DFT results

| Crystal | Symmetry | Method | Result |
|---|---|---|---|
| V6O5F19 | P1 | r2SCAN+U+rVV10 | effective mass of electrons at an angle of 4° to the normal of the (100) plane 5.6 m_e; conduction-band effective mass at 4° to the b direction 6.4 m_e |
| ruthenium diselenide | P2$_{1}$/m, no. 11 | r2SCAN+rVV10 | effective mass of electrons along the crystallographic c axis 0.98 m_e; electron effective mass along [010] 1.0 m_e; electron effective mass along the a axis 1.8 m_e |
| Cs$_{2}$Li$_{2}$S$_{4}$Si | P$\bar{1}$, no. 2 | r2SCAN+rVV10 | electron effective mass m$_{e}$* at 18° from a 0.45 m_e; conduction-band effective mass at 14° from the normal to the (001) plane 0.50 m_e; conduction-band effective mass at 12° to the b direction 1.2 m_e |
| Tl2Cu2NiF6 | C2/m | r2SCAN+U | conduction-band effective mass at 6° from the normal to the (001) plane 0.63 m_e; electron effective mass along [010] 0.67 m_e; electron effective mass m$_{e}$* at 6° from a 0.93 m_e |
| Li2CaHfF8 | I-4 | r2SCAN meta-GGA | effective mass of electrons in the (001) plane 35 m_e |
| CuKSe$_{3}$Zr | Cmcm, no. 63 | r2SCAN meta-GGA | electron effective mass along the a axis 0.25 m_e; electron effective mass along [010] 6.0 m_e; effective mass of electrons along the crystallographic c axis 7.0 m_e |
| strontianite (strontium carbonate) | Pnma, no. 62 | r2SCAN meta-GGA | electron effective mass along the a axis 1.0 m_e; effective mass of electrons along the crystallographic c axis 1.0 m_e; electron effective mass along [010] 1.1 m_e |
| Cl$_{10}$Mn$_{3}$Rb$_{4}$ | I4/mmm, no. 139 | r2SCAN+U+rVV10 | effective mass of electrons in the (001) plane 0.99 m_e; effective mass of electrons along the crystallographic c axis 43 m_e |
| La$_{2}$O$_{6}$PdPt | C2/m, no. 12 | r2SCAN meta-GGA | m$_{e}$* at 5° from c 0.74 m_e; electron effective mass along [010] 1.2 m_e; effective mass of electrons at an angle of 5° to the normal of the (100) plane 3.8 m_e |
| Ac$_{2}$NaO$_{6}$Os | P2$_{1}$/c, no. 14 | r2SCAN meta-GGA | electron effective mass along a direction 26° from [101] 2.3 m_e; electron effective mass along [010] 4.9 m_e; electron effective mass along a direction 10° from [10$\bar{1}$] 7.3 m_e |
| C14H9ClN2O2S | P-1 | r2SCAN+rVV10 | effective mass of electrons in the [111] direction 7.3 m_e; conduction-band effective mass at 5° to the b direction 12 m_e |
| CsTlTiCl6 | P312 | r2SCAN+rVV10 | effective mass of electrons in the (001) plane 20 m_e; effective mass of electrons along the crystallographic c axis 18 m_e |
| MgO$_{9}$Ru$_{2}$Sr$_{3}$ | P$\bar{3}$m1, no. 164 | r2SCAN meta-GGA | effective mass of electrons in the (001) plane 1.9 m_e; effective mass of electrons along the crystallographic c axis 5.2 m_e |
| CrKP$_{2}$S$_{5}$Se$_{2}$ | C2, no. 5 | r2SCAN+rVV10 | electron effective mass along [010] 1.2 m_e; conduction-band effective mass at 2° from the normal to the (001) plane 21 m_e; electron effective mass m$_{e}$* at 2° from a 39 m_e |
| Cs3La2CeSe6 | C2/m | r2SCAN+rVV10 | effective mass of electrons along the ab-plane normal 0.98 m_e; electron effective mass along the a axis 1.0 m_e; electron effective mass along [010] 1.0 m_e |
| BaHPSr | Amm2, no. 38 | r2SCAN+rVV10 | electron effective mass along [010] 0.47 m_e; electron effective mass along the a axis 0.53 m_e; effective mass of electrons along the crystallographic c axis 1.1 m_e |